Simulation summary

compound & symmetry & functional & remark & result \\
\hline
Ag5Pd & P-62m & HSEsol & - & electronic density of states near the Fermi level (within about 0.2 eV) 0.269 states/eV per atom \\
Be2Cd3SSe4 & R3m & DFT (r2SCAN) & - & theoretical density 5.009 g/cm³; average distance from each atom to its closest neighbor 2.392 Å; lattice constant a 3.998 Å; unit-cell parameter c 50.51 Å; avg. NN distance at the Be site (4 neighbors) 2.353 Å \\
Ca2FeCo3Si4 & C222 & hybrid DFT (HSE06) & - & volume per atom 14.8 Å^3/atom \\
MoSnTi2 & Cmcm & DFT (r2SCAN) & doubtful & electrical resistivity at 300 K 42.9 μΩ cm \\